Calculated properties

Calculations on AgAlSe2 (space group No. 115) with DFT (PBEsol) yield an energy relative to the I-42d structure of 33.29 meV/atom.
Calculations on AgAlS2 (space group P3m1) with PET-MAD-S 1.6 (machine-learned potential) yield an energy relative to the I-42d structure of 71.15 meV/atom.
With MS0, we obtain for GeS2 (space group No. 137) (remark: doubtful: it includes the strain energy of another functional's geometry) an energy relative to the I-42d structure of 37.16 meV/atom.
With HSE06 hybrid DFT, we obtain for CuAu-type CuInSe2 (remark: doubtful: it includes the strain energy of another functional's geometry) an energy relative to the I-42d structure of 0.96 meV/atom.
Calculations on CuInS2 (space group No. 156) with LAK (remark: doubtful: it includes the strain energy of another functional's geometry) yield an energy relative to the I-42d structure of 92.99 meV/atom.
Calculations on Hg2SSe (space group No. 156) with DFT-LDA (remark: doubtful: it includes the strain energy of another functional's geometry) yield an energy relative to the I-42d structure of 9.50 meV/atom.